Calculated properties

ordered Si$_{0.5}$Ge$_{0.5}$ (P-6m2), point defect Sb$_\text{Si}$ (next to 4 Si), 1 out of 16
functional: DFT (PBE)
energy of substitution: 0.72 eV